Calculated properties

Within HISS, neutral antisite Ru on the Al sublattice in cubic RuAl12 (space group Im-3, No. 204) (26-atom host supercell) is found to have an average DOS within approximately ±0.4 eV of the Fermi level of 0.266 states/eV per atom.